Simulation summary

Task: estimate the PBEsol+D3(BJ) result for Al2Se2ClBr (Pmm2) (+1.2% biaxial strain in the (001) plane).
Answer: E_strained − E_unstrained 2.378 meV per atom and average in-plane stress (σ_xx + σ_yy)/2 (tensile > 0) 1.662 GPa